Simulation summary

transition-state theory on r2SCAN+rVV10 gives tetrakis(dimethylamido)hafnium adsorbed on a full inhibitor layer of butanoic acid (bound by nPrCOOH + NH2* → C4H7O2* + NH3; 4.3 per nm²) on a-Si₃N₄ with 4.3 NH₂/nm² and 4.3 NH/nm² (surface cell area 1.16 nm²) (remark: not checked against measurements; one patch of a glass that a learned potential made; the slab has a lower form; with estimated vibrations) a log10 of the rate constant of molecular desorption in s⁻¹ (150 °C) of 11.7.

harmonic transition-state theory on r2SCAN+rVV10//rev-vdW-DF2 gives the conversion of adsorbed Al(CH₃)₃Cl and adsorbed TaCl₄ into adsorbed Al(CH₃)₂Cl and adsorbed Ta(CH₃)Cl₄ on Al-terminated Al₃Ta(110) (remark: the same calculation in rev-vdW-DF2 missed its lab check on barriers; the program warned about an electronic state) a log10 of the forward rate constant in s⁻¹ (200 °C, per site at unit coverages) of -1.6, a log10 of the forward rate constant in s⁻¹ (300 °C, per site at unit coverages) of 0.8 and a log10 of the forward rate constant in s⁻¹ (400 °C, per site at unit coverages) of 2.4.

r²SCAN gives a freestanding 1.21 nm (110) film of Rh (Fm3̄m, no. 225) (9 atomic layers, with 9.8 O atoms/nm² adsorbed in an ordered layer on the top face, in a competing spin state with moments of up to 0.78 μB that sum to 1.12 μB) (remark: magnetic here, unlike the bulk, perhaps spuriously; functionals differ widely on its moments) a relative energy per 10-atom cell (above its spin state with moments of up to 0.77 μB that sum to 1.32 μB) of 0.00 eV.

ωB97M-V//PBE0-D3(BJ) predicts that the gas-phase reaction GeMe3(OEt) → GeMe3(OH) + C2H4 (remark: not checked against measurements) has a reaction enthalpy at 298 K of 57.5 kJ/mol, a Gibbs energy of reaction at 298 K and 1 bar of 9 kJ/mol, a Gibbs energy of reaction at 500 K and 1 bar of -26 kJ/mol and a Gibbs energy of reaction at 700 K and 1 bar of -61 kJ/mol.

ωB97M-V//ωB97X-D3(BJ) gives bond scission in a free Ru(C₄H₆)(CO)₂ molecule to form Ru(C₄H₆)(CO) and CO (ligand: butadiene) (remark: not checked against measurements) a bond dissociation energy at 0 K of 1.74 eV.

r²SCAN predicts that a free-standing 1.09 nm thick (110) film of Ir (Fm-3m) (8 atomic layers, with 9.5 Cl atoms/nm² adsorbed in an ordered layer on the top face) (remark: magnetic here, unlike the bulk, perhaps spuriously; functionals differ widely on its moments) has a largest atomic magnetic moment of 0.38 μB, a lowest atomic magnetic moment (negative if opposed to the largest) of -0.02 μB and a net sum of the atomic magnetic moments (per 9-atom cell) of 0.65 μB.

HSE06 on r2SCAN geometries predicts that an O atom (neighbours Zn at 1.94 Å (which has 4 O), Zn at 1.97 Å (3 O), Zn at 2.07 Å (4 O), Zn at 2.17 Å (5 O); 2.73 Å from the defect) at an O vacancy (charge +2; the missing O was bonded to 1 In and 3 Zn; nearest metals Zn at 2.0 Å, Zn at 2.2 Å, In at 2.4 Å, Zn at 2.7 Å and Zn at 3.3 Å) in indium zinc oxide (amorphous, 1 In per 2 Zn) (remark: such values missed their lab check; a learned potential made the glass; includes a lasting rearrangement of the glass; the sign means little, as η is near 1) has a quadrupole coupling C_Q of ¹⁷O of -2.54 MHz and a field-gradient asymmetry η of 0.91.

HSE06 on r2SCAN+rVV10 geometries gives an unsupported (001) nanosheet comprising 6 cationic layers of orthorhombic Pca21-Hf₀.₅Zr₀.₅O₂ (polar axis along c, alternating Hf/Zr layers, uptake of 2 HF per 26 Å² on each face, face polarity labels taken from the as-cut slab) (remark: not checked against measurements) an energy of the crystal that it was cut from relative to the bulk monoclinic (P21/c) phase of 67.1 meV per cation.